Computed values

[DFT-r2SCAN] amorphous In-Ga-Zn oxide (In:Ga:Zn = 2:1:3), O atom (bonded to 1 In, 1 Ga and 1 Zn; 3.43 Å from the defect) at interstitial H (charge +1; as a hydroxyl; nearest metals In at 2.5 Å, In at 2.7 Å, In at 2.8 Å, Zn at 2.9 Å and Zn at 3.1 Å) (remark: such values missed their lab check; a learned potential made the glass): ¹⁷O quadrupole coupling C_Q (eQV_zz/h) = 4.55 MHz, asymmetry parameter of the nuclear quadrupole interaction = 0.80
[r2SCAN + Kubo-Greenwood on PBEsol geometries] Al (Fm-3m), random substitution of aluminum by cobalt, 12.0 per 100 host sites, ferromagnetic initial configuration, static lattice, directionally averaged, two-current model (remark: spin mixing could raise it; this functional tends to overestimate metals' moments): ρ_res = 44.5 μΩ-cm, residual electrical resistivity normalized by defect concentration = 3.7 μΩ cm per % of sites
[LAK on r2SCAN geometries] amorphous oxide with a metal composition of In:Ga:Zn = 2:1:2, O atom (bonded to 1 In, 1 Ga and 1 Zn; 2.76 Å from the defect) at an O vacancy (charge +2; the missing O was bonded to 1 In, 1 Ga and 1 Zn; nearest metals Ga at 1.9 Å, Zn at 2.0 Å, In at 2.6 Å, Ga at 3.3 Å and Ga at 3.3 Å) (remark: such values missed their lab check; a learned potential made the glass; includes a lasting rearrangement of the glass): ¹⁷O quadrupole coupling C_Q (eQV_zz/h) = 4.61 MHz
[optB86b-vdW on r2SCAN geometries] Mo2C (Pbcn), Zn diffusing by the vacancy mechanism, on the Mo site, paired with a V_Mo, axes a < c < b (remark: not checked against measurements; activation energies built on it missed their lab check): diffusion barrier along [001] = 2.74 eV, upper bound on the migration barrier for three-dimensional diffusion = 2.83 eV, peak energy of the highest impurity–vacancy exchange step, measured from the most strongly bound impurity–vacancy pair = 2.65 eV
[r2SCAN on r2SCAN+rVV10 geometries] clean Ta(110), N atom (in H3N2; bonded to H and N, and to 2 Ta of the surface) of the adsorbed product of the step N2H4 → NHNH2* + H* (N2H4 dissociates at a bond to H), at a coverage of 0.81/nm² (remark: the product may have lower forms): ground-state Bader charge of N = -1.00 e, final-state Bader charge of N, including the core-hole charge = -0.99 e, increase in the adsorbate's Bader electron population with the core hole (an overestimate of the charge transfer) = 0.55
[DFT-r2SCAN] Be-doped SiGe (F-43m, 3.7×10²⁰ cm⁻³, 1.56% of Ge sites substituted), long-range-ordered alloy, regularly spaced neutral dopants, constrained to the pristine r2SCAN cell, no SO coupling (remark: not checked against measurements): number of valence-band holes per acceptor = 2
[DFT-HSE06] monoclinic ZrO2 (P21/c), Cl on O's site next to Ta on Zr's site, charge -1, spin 1/2, on the O site with 3 Zr at a mean 2.09 Å, about C1 symmetry (remark: this charge is never the stable one): spin population summed over all Cl atoms = 0.03 electrons, spin population summed over all O atoms = 0.23 electrons, spin population summed over all Ta atoms = 0.71 electrons, spin population summed over all Zr atoms = 0.03 electrons
[DFT-PBEsol] Au self-diffusion along the Σ5 (210)[001] symmetric tilt grain boundary in fcc Au (remark: the same calculation in r2SCAN missed its lab check; may depend on the cell's width): energy barrier for migration of gold self-interstitials parallel to [001] = 0.28 eV, energy barrier for migration of gold self-interstitials parallel to [1-20] = 0.28 eV
[r2SCAN ΔSCF on r2SCAN+rVV10 geometries] α-cristobalite SiO2(101) with 4.9 single silanols per nm², O atom (in C3H9O4Si; bonded to 2 O) of the adsorbed product of the step O-SiHMe(OEt)* + O3 → O-SiH(OEt)(OOOMe)* (earlier: SiHMe(OEt)2 binds at O-H and loses OEt as EtOH), coverage 0.61 per nm² (remark: not checked against measurements; the product may have lower forms): initial-state part of the O 1s shift (relative to O bonded to 2 O in gaseous O3) = -4.56 eV
[DD-RSH-CAM] ZrSiO4 (I41/amd), point defect Cl_i (remark: a lower state may be missing; a further charge may be stable; the carriers may be the host's own; a charge may not be stable; this method missed its lab check): most positive thermodynamically stable charge state = 5 e
[HSE06-D3(BJ)//r2SCAN+rVV10] β-Si3N4(0001) with 6.0 NH2 and 6.0 NH per nm², etch step (*N)SiF3 + H(g) → *N• + SiHF3(g) (H• breaking the last Si-N back bond, from the Si side; once the site has reacted with 2 HF), 1.50 nm² cell (remark: this method missed its lab check on barriers; a lower path may exist; any barrier to the etchant's arrival is left out; semilocal DFT tends to lower or remove radicals' barriers; the saddle covers only a later part of the step): Ea (from the adsorbed state) = 0.92 eV, TS energy relative to isolated reactants = 0.91 eV, effective activation energy Ea,eff (largest rise from any state to any subsequent state, desorption included) = 0.92 eV
[DFT-r2SCAN] beta-MoSi2 (P6222), interstitial Mn (remark: a lower state may be missing): number of unpaired electrons in the -1 charge state = 2, number of unpaired electrons in the -2 charge state = 1, on-site magnetic moment of Mn in the -1 charge state, integrated over the PAW sphere = 1.54 μB, on-site magnetic moment of Mn in the -2 charge state, integrated over the PAW sphere = 0.94 μB